Simulation summary

Formula	Space group	Method	Result
La2Au4Al3	Cmce	r²SCAN	mean Bader charge (La) 1.52 e; mean Bader charge (Au) -1.82 e; mean Bader charge (Al) 1.41 e
Na4CdTl3	P-4m2	r²SCAN	mean Bader charge (Na) 0.77 e; mean Bader charge (Cd) -0.59 e; mean Bader charge (Tl) -0.83 e
Ag2AlSnTe4	#82	r2SCAN+rVV10	formation energy -0.2 eV per atom
Ta6RhSn	#200	r²SCAN	reflectance (450 nm) 58 %; reflectance (550 nm) 65 %; reflectance (633 nm) 69 %; reflectance (650 nm) 69 %